HfO6Pb4 [#167]
functional: SevenNet-0 (machine-learned potential)
volume: 17 Å³/atom

spinel MgGa2O4 [Fd-3m], at 1.5 GPa
functional: GFN1-xTB (tight binding)
volume: 11 Å³/atom

GeSn [#44]
functional: rSCAN
volume: 29 Å³/atom

HfZr [#187]
functional: PET-OMat-S (machine-learned potential)
volume: 23 Å³/atom

Al2As2InSb [#44], +0.8% axial strain in the [010] direction
functional: PET-OMAD-S (machine-learned potential)
volume: 26 Å³/atom

Mg3O4Zn [#65]
functional: MACE-MPA-0 (machine-learned potential)
volume: 10 Å³/atom

Ta3W [#123]
functional: LAK
volume: 18 Å³/atom

C2HfN2Zr3 [#8], -4.5% (001) biaxial strain
functional: PET-OMAD-S (machine-learned potential)
volume: 11 Å³/atom